First-principles data

r²SCAN gives ilmenite TiSnO₃ (element: Sn) a span of ¹¹⁹Sn chemical isomer shifts among the tin sites of 0.00 mm/s and a ¹¹⁹Sn Mössbauer quadrupole splitting ΔEQ of 1.71 mm/s.